Calculated properties

Sn on Ga's site near the interface of amorphous SiO2 on amorphous InGaZnO4 (model 2), 4.8 Å into the amorphous InGaZnO4 from interface 1, at a site bonded to 5 O, Fermi level at the VBM of amorphous InGaZnO4, against grey Sn and α-Ga by HISS (remark: one site in one model; a hybrid's energy for a metal is a doubtful reference; not checked against measurements) → formation energy for a defect charge of +1 -1.80 eV